crystal; symmetry; case; method; remark; result
Co1 Fe1 Ni1 Pd1; No. 10; -; WC; -; "density of states N(E) averaged over approximately EF ± 0.2 eV 0.841 states/eV per atom; mean Fermi velocity ⟨vF⟩ 3.123 10⁵ m/s; spin polarization near the Fermi level -66.58 %; largest local magnetic moment (spin contribution) 2.805 μ_B"
Bi1 Pd1 Sb1 Sn1; No. 6; on the lattice of NiSnBiSb; DFT-HSE06; -; density of states N(E) averaged over approximately EF ± 0.2 eV 0.380 states/eV per atom
Ca2 Ge3 In1 Ir4; No. 115; -3.6% uniaxial strain along [001]; BLYP; -; density of states N(E) averaged over approximately EF ± 0.2 eV 0.454 states/eV per atom
Ag1 Pd3 Sc2; No. 99; +1% biaxial strain in the (001) plane; DFT-PBEsol; -; "density of states N(E) averaged over approximately EF ± 0.2 eV 0.608 states/eV per atom; energy difference ΔE with respect to the unstrained lattice 1.543 meV atom⁻¹; average in-plane normal stress (+ tensile, − compressive) 1.548 GPa"
Au6 Cd1 Sb1; No. 25; -; MS-PBEl; -; density of states N(E) averaged over approximately EF ± 0.2 eV 0.256 states/eV per atom
Al5 Cu1 Ti4; No. 123; -; DFT-HSE06; -; "density of states N(E) averaged over approximately EF ± 0.2 eV 0.485 states/eV per atom; shear modulus (VRH average) 83.84 GPa; aggregate Young's modulus Y (VRH) 204.6 GPa; elastic stiffness constant C11 228.5 GPa; elastic stiffness constant C12 63.69 GPa; elastic stiffness constant C13 83.46 GPa"
niobium(II) sulfide; No. 187; +2% biaxial strain in the (10-10) plane, other dimensions held; BEEF-vdW; -; "density of states N(E) averaged over approximately EF ± 0.2 eV 0.699 states/eV per atom; mean Fermi velocity ⟨vF⟩ 5.229 10⁵ m/s; energy difference ΔE with respect to the unstrained lattice 15.40 meV atom⁻¹; average in-plane normal stress (+ tensile, − compressive) 7.724 GPa"
Ge1 In1 Sc1; No. 63; -; DFT-r2SCAN; -; "density of states N(E) averaged over approximately EF ± 0.2 eV 0.321 states/eV per atom; shear modulus (VRH average) 35.31 GPa; aggregate Young's modulus Y (VRH) 91.70 GPa; νH 0.299; vL (polycrystal) 4.460 km s⁻¹; S-wave velocity of the polycrystalline material 2.390 km s⁻¹"
Mn4 Ni5; No. 139; -; DFT-PBEsol; not the ground state; "density of states N(E) averaged over approximately EF ± 0.2 eV 0.948 states/eV per atom; spin polarization near the Fermi level 62.24 %; largest local magnetic moment (spin contribution) 2.834 μ_B"
In2 Lu6 N1; No. 225; -; DFT-r2SCAN; -; "density of states N(E) averaged over approximately EF ± 0.2 eV 0.888 states/eV per atom; shear modulus (VRH average) 42.36 GPa; aggregate Young's modulus Y (VRH) 105.9 GPa; elastic stiffness constant C11 112.9 GPa; elastic stiffness constant C12 49.36 GPa; elastic stiffness constant C44 51.34 GPa"
Al3 Ga1 La2 Pd4; No. 115; -2.4% uniaxial strain along [001]; vdW-DF; -; density of states N(E) averaged over approximately EF ± 0.2 eV 0.619 states/eV per atom
Zr4RuAu; P4/mmm; -; WC; -; density of states N(E) averaged over approximately EF ± 0.2 eV 0.625 states/eV per atom
Na1 O4 U1; No. 166; -; DFT (LDA); -; density of states N(E) averaged over approximately EF ± 0.2 eV 0.391 states/eV per atom
Al2 Mg3 Pd4; No. 164; on the lattice of Mg3Pd4Hg2; DFT-HSE06; doubtful; density of states N(E) averaged over approximately EF ± 0.2 eV 0.306 states/eV per atom
Bi1 La3 Sb3 Sc1; No. 38; -; DFT-PBEsol; -; density of states N(E) averaged over approximately EF ± 0.2 eV 0.166 states/eV per atom
Hf5 Te4; No. 87; +1.5% shear strain between [001] and [100]; DFT-PBEsol; -; "density of states N(E) averaged over approximately EF ± 0.2 eV 0.528 states/eV per atom; energy difference ΔE with respect to the unstrained lattice 0.980 meV atom⁻¹; τ_shear 0.896 GPa"
ThSi2-type barium digermanide; No. 141; -; DFT-r2SCAN; -; "density of states N(E) averaged over approximately EF ± 0.2 eV 0.368 states/eV per atom; shear modulus (VRH average) 22.66 GPa; aggregate Young's modulus Y (VRH) 58.10 GPa; elastic stiffness constant C11 68.97 GPa; elastic stiffness constant C12 34.04 GPa; elastic stiffness constant C13 24.02 GPa"
Mo5 Ni2; No. 12; -; DFT-r2SCAN; -; density of states N(E) averaged over approximately EF ± 0.2 eV 0.781 states/eV per atom
cubic titanium(II) hydride; -; +1% uniaxial strain along [110]; LAK; -; "density of states N(E) averaged over approximately EF ± 0.2 eV 0.379 states/eV per atom; mean Fermi velocity ⟨vF⟩ 2.408 10⁵ m/s; energy difference ΔE with respect to the unstrained lattice -3.561 meV atom⁻¹; stress along the uniaxial loading direction (positive for tension) -2.456 GPa"
Ba1 Pd2 Sb2; No. 139; +1.2% uniaxial strain along [100]; HSEsol; -; density of states N(E) averaged over approximately EF ± 0.2 eV 0.361 states/eV per atom
Co1 Nb1 Pt1 Ru1; No. 47; +3% biaxial strain in the (001) plane; DFT-HSE06; -; "density of states N(E) averaged over approximately EF ± 0.2 eV 0.280 states/eV per atom; mean Fermi velocity ⟨vF⟩ 6.545 10⁵ m/s"
Co3 Fe3 Pt2; No. 25; -; DFT-PBEsol; -; "density of states N(E) averaged over approximately EF ± 0.2 eV 1.011 states/eV per atom; spin polarization near the Fermi level -43.41 %; largest local magnetic moment (spin contribution) 2.565 μ_B"
Cs1 Eu1 Te2; No. 194; -; DFT-r2SCAN; -; "density of states N(E) averaged over approximately EF ± 0.2 eV 0.802 states/eV per atom; spin polarization near the Fermi level 76.89 %; largest local magnetic moment (spin contribution) 6.287 μ_B"
Pt3 Ru1; No. 129; at 2.5 GPa; revTPSS; -; density of states N(E) averaged over approximately EF ± 0.2 eV 1.282 states/eV per atom